Computed values

* Si(100)-(2×1), with one H on each dimer atom versus amorphous SiO2 with 4.1 OH per nm², initial uptake of TiBr4 with no inhibitor, precursor at 10 Pa: transition-state theory on HSE06-D3(BJ)//r2SCAN+rVV10 (no better than guessing on published processes) (remark: r2SCAN+rVV10 missed its lab check on sticking probabilities; first steps on ideal surfaces, not a film's selectivity; one patch of a glass that a learned potential made; the limits are for a further step that takes 1 s or no time; the reference surface relaxed to a lower form; the slab has a lower form; this approach missed its lab check on selectivity; uptake on SiO2 is rough) log10(uptake rate on H-terminated Si / uptake rate on SiO₂) at 250 °C (lower bound) -11.3, log10(uptake rate on H-terminated Si / uptake rate on SiO₂) at 400 °C (lower bound) -8.7, log10(uptake rate on H-terminated Si / uptake rate on SiO₂) at 550 °C (lower bound) -7.0, upper limit at 250 °C of log10(uptake rate on H-terminated Si / uptake rate on SiO₂) -6.3, upper limit at 400 °C of log10(uptake rate on H-terminated Si / uptake rate on SiO₂) -4.8, upper limit at 550 °C of log10(uptake rate on H-terminated Si / uptake rate on SiO₂) -3.9